Li2RhAl (space group F-43m)
functional: r2SCAN
shear modulus: 39 GPa
Young's modulus: 102 GPa

SrBeO2 (space group C2/c), no spin
functional: r2SCAN
shear modulus: 30 GPa
Young's modulus: 83 GPa

RhBi2 (space group P21/c)
functional: r2SCAN
shear modulus: 44 GPa
Young's modulus: 115 GPa

Ca2Pt2Cd (space group Immm)
functional: r2SCAN
shear modulus: 31 GPa
Young's modulus: 83 GPa